RhOSe (space group P-3m1) was studied in r²SCAN+rVV10, where its net moment equals 0.00 μB/atom. Within r²SCAN, rhombohedral thallium zinc gold oxide (TlZn2AuO4) (space group R-3m) is found to have a net moment of 0.00 μB/atom.